Calculated properties

crystal	symmetry	method	result
AlGa3TiO8	Cm	DFT-r2SCAN	static relative permittivity 27.4
Ca4P2ClBr	P2/m	DFT-HSE06	calculated VBM–CBM gap 2.33 eV
ScAlN2	P4/mmm	DFT-HSE06	calculated minimum direct band gap 1.808 eV
W3Mo5	Fmmm	DFT-HSE06	calculated VBM–CBM gap 0.00 eV